Simulation summary

amorphous InGaZnO4, O atom (neighbours Ga at 1.82 Å (which has 4 O), Ga at 1.86 Å (4 O), In at 2.06 Å (6 O)), defect-free quenched configuration #3, spectral broadening 1 eV, measured ZnO peak used as the energy calibration standard; r2SCAN with half a core hole (remark: not checked against measurements; a learned potential made the glass); maximum cross-section σ_max of the 1st of 3 O K-edge absorption peaks 0.72 Mb; O K-edge XAS peak cross-section (peak 2 of 3) 1.26 Mb; O K-edge absorption cross section at the 3rd of 3 peaks 0.47 Mb